First-principles data

crystal; symmetry; method; remark; result
SiGe3N4; Pm; r2SCAN+D3(BJ); -; "relative permittivity ε_r (electronic contribution, averaged over directions) 5.570; n_∞ (orientational average) 2.360"
In₅AlP₆ (indium aluminum phosphide); P3m1, No. 156; GGA-PBEsol; doubtful; "relative permittivity ε_r (electronic contribution, averaged over directions) 10.31; orientation-averaged phonon thermal conductivity at room temperature 31.64 W m⁻¹ K⁻¹; basal-plane (⊥ c) lattice thermal conductivity at room temperature 35.70 W m⁻¹ K⁻¹; κ_L along the c axis at room temperature 23.53 W m⁻¹ K⁻¹; directionally averaged lattice thermal conductivity at room temperature without isotope scattering 31.79 W m⁻¹ K⁻¹; n_∞ (orientational average) 3.211"
Rb₂TiCl₂I₄; C2/m, No. 12; GGA-PBEsol; doubtful; "relative permittivity ε_r (electronic contribution, averaged over directions) 5.567; n_∞ (orientational average) 2.360"
ScAl₂BN₄; Pm, No. 6; AM05; -; "relative permittivity ε_r (electronic contribution, averaged over directions) 5.764; n_∞ (orientational average) 2.401"
Na₂YBiTe₂Se₂; P2/m, No. 10; GGA-PBEsol; -; "relative permittivity ε_r (electronic contribution, averaged over directions) 8.969; n_∞ (orientational average) 2.995"
LaAuO₃ (lanthanum gold oxide); P2₁/m, No. 11; GGA-PBEsol; -; "relative permittivity ε_r (electronic contribution, averaged over directions) 5.501; n_∞ (orientational average) 2.345"
ordered AgGaTe₀.₅S₁.₅; C2, No. 5; GGA-PBEsol; doubtful; "relative permittivity ε_r (electronic contribution, averaged over directions) 8.797; n_∞ (orientational average) 2.966"
K₂H₆GeO₆; R-3, No. 148; DFT-LDA; -; "relative permittivity ε_r (electronic contribution, averaged over directions) 2.721; n_∞ (orientational average) 1.650; birefringence Δn (n_e − n_o) 0.030"
ordered K₂Si₀.₅Ge₀.₅As₂; I222, No. 23; GGA-PBEsol; doubtful; "relative permittivity ε_r (electronic contribution, averaged over directions) 6.933; n_∞ (orientational average) 2.633"
MgCu₂SiS₂Te₂; C2, No. 5; GGA-PBEsol; doubtful; "relative permittivity ε_r (electronic contribution, averaged over directions) 9.108; n_∞ (orientational average) 3.018"
NaCd2InSe2S2; Fmm2; r²SCAN; -; "relative permittivity ε_r (electronic contribution, averaged over directions) 5.240; n_∞ (orientational average) 2.289"
ordered In₀.₈Ga₀.₂P; I-4, No. 82; GGA-PBEsol; doubtful; "relative permittivity ε_r (electronic contribution, averaged over directions) 11.35; n_∞ (orientational average) 3.369"